Calculated properties

| Crystal | Space group | Case | Functional | Density of states within about 0.2 eV of the Fermi level [states/eV per atom] |
|---|---|---|---|---|
| LaScZn2 | P4/mmm | (110) surface, 4.9 Å film | HSE06 hybrid DFT | 0.871 |
| RuTaZr | - | (110) film, about 11 Å thick, with Rh for the outermost Ru | r2SCAN meta-GGA | 0.762 |
| W4V5Nb | P4/mmm | (110) face, 8.6 Å film | r2SCAN meta-GGA | 0.963 |
| Zr4AuIn3 | P4/mmm | - | r2SCAN meta-GGA | 0.641 |